First-principles data

ωB97M-V//ωB97X-D3(BJ) predicts that the exchange reaction RhCl(PF3)2(g) + AlH(CH3)2(g) → RhH(PF3)2(g) + Al(CH3)2Cl(g) (remark: not checked against measurements) has a reaction enthalpy ΔH_r (298 K) of -81.5 kJ mol⁻¹, a Gibbs free energy change for the reaction at 100 °C and 1 bar of -83.8 kJ mol⁻¹, a Gibbs free energy change for the reaction at 200 °C and 1 bar of -84.8 kJ mol⁻¹, a Gibbs free energy change for the reaction at 300 °C and 1 bar of -86.0 kJ mol⁻¹ and a Gibbs free energy change for the reaction at 400 °C and 1 bar of -87.2 kJ mol⁻¹.
HSE06 on r2SCAN geometries predicts that a Ga atom (neighbours O at 1.80, 1.81 and 1.91 Å; nearest metal Zn at 2.76 Å; 1.65 Å from the defect) with the most spin in its sphere at an O vacancy (charge +1; the missing O was bonded to 1 Ga and 2 Zn; nearest metals Ga at 1.6 Å, Zn at 1.9 Å, Ga at 3.0 Å, Zn at 3.2 Å and Ga at 3.7 Å) in reduced-density amorphous InGaZnO4 (ρ = 5.53 g cm⁻³) (remark: not checked against measurements; a learned potential made the glass; this method's Ga and In couplings were 30 to 70% too small in two measured radicals; the isotropic part lacks core polarization; this form is never the stable one in HSE06) has an isotropic ⁶⁹Ga hyperfine interaction A_iso of 1354 MHz, a ⁶⁹Ga principal hyperfine coupling (smallest in magnitude) of 1287 MHz, a ⁶⁹Ga hyperfine tensor eigenvalue of second-largest magnitude of 1289 MHz and a largest-magnitude principal value of the ⁶⁹Ga hyperfine tensor of 1487 MHz.
LDA on r2SCAN+rVV10 geometries predicts that the 180° (100) wall between ferroelectric domains of Pca21 orthorhombic Hf0.5Zr0.5O2 (with the tetragonal pattern kept and the polar layers in register, cations ordered in planes that alternate along c, at -2% biaxial strain across the polar axis) (remark: not checked against measurements; the cell's two walls differ) has a wall energy of 267.7 mJ/m² and an areal energy barrier for the whole domain wall to move by one step, oxygen not leaving its cation tetrahedron of 80.1 mJ/m².
ωB97M-V//ωB97X-D3(BJ) predicts that the gas-phase dissociative electron attachment e⁻ + C6H5F → C6H4F⁻ (SMILES Fc1[c]cccc1) + H (parent molecule: fluorobenzene) (remark: not checked against measurements) has a 0 K thermochemical threshold energy of 3.17 eV.
r2SCAN+rVV10 predicts that the 180° domain wall on the (11-20) plane in wurtzite Al0.750Sc0.125B0.125N (armchair domain wall, single random-alloy snapshot (240 sites)) has a single-domain lattice constant a of 3.115 Å and a c-axis length of the single-domain crystal of 4.867 Å.
HSE06 on r2SCAN geometries predicts that an O atom (bonded to 1 In and 3 Zn at 1.97 to 2.21 Å) in a-InZnO (In:Zn = 1:3) (no defects, quench #1) (remark: such values missed their lab check; a learned potential made the glass) has a nuclear quadrupole coupling constant C_Q of ¹⁷O of 3.36 MHz.
DD-PBE0 on r2SCAN+rVV10 geometries gives rocksalt MgO with 4 Mg replaced by Be in a supercell of 16 formula units (single SQS, (111) film under -2% biaxial strain, space group P1) (remark: not checked against measurements; for one orientation of the dopants) a calculated band gap of 7.97 eV.
r2SCAN-D4//ωB97X-D3(BJ) predicts that dissociative electron capture by In(NH2) to form In + NH2⁻ in the gas phase (remark: not checked against measurements) has a 0 K thermochemical threshold energy of 2.40 eV.
a collision-limit estimate on r2SCAN-D4//PBE0-D3(BJ) predicts that the gas-phase reaction WCl2(NH2)4 → WCl2(NH2)3 + NH2 (remark: not checked against measurements) has a log10(k∞,max/s⁻¹) at 200 °C of -3.7, a log10(k∞,max/s⁻¹) at 300 °C of 0.2 and a log10(k∞,max/s⁻¹) at 400 °C of 2.8.
r2SCAN-D4/SMD//B3LYP-D4 gives the Si–H bond-breaking step for Si(OSiH3)(SiH3)2-H + HF in aqueous solution (Si native oxide cluster model) (1 M etchant, 3 more waters treated explicitly, associative channel) (remark: this method missed its lab check; the change with temperature is unreliable) a log10 of the reaction rate per bond in 1/s from the Eyring equation at 80 °C with 1 M etchant of 2.9.
optB88-vdW//r2SCAN+rVV10 predicts that an inhibitor layer of acetylacetone (enol) (bound by Hacac → C5H7O2* + ½ H2) on clean platinum (111) surface (in-plane cell area 1.67 nm²) (remark: r2SCAN+rVV10 missed its lab check on layers' densities and losses; the first product reacted further) has a coverage at saturation, defined by site exhaustion or by further molecules gaining over 0.9 eV less than the first of 3.0 molecules per nm².
rev-vdW-DF2//PBE0-D3(BJ) gives the gas-phase reaction SiH2F2 → SiHF + HF (remark: the same calculation in ωB97M-V missed its lab check on main-group barriers) an activation enthalpy ΔH‡ at 298 K, one step of 331.4 kJ mol⁻¹.